First-principles data

* non-crystalline Si3N4 with 4.3 surface NH2 and 4.3 surface NH per square nanometer, reaction N-H* + RuCpEt(CO)2 → N-RuEt(CO)2* + CpH (RuCpEt(CO)2 = dicarbonyl(cyclopentadienyl)(ethyl)ruthenium), 1.16 nm² supercell: r2SCAN+rVV10 (remark: its edge-sharing tetrahedra may be unusually reactive; one patch of a glass that a learned potential made; the slab has a lower form) interatomic distance across the newly formed Ru–N bond in the relaxed product 2.01 Å